Compound	Space group	Functional	Quadrupole coupling size (Sc) [MHz]	Highest NQR line (Sc) [MHz]
Ca2ScPd4Ga3	P-4m2, no. 115	DFT (r2SCAN)	10.9	2.33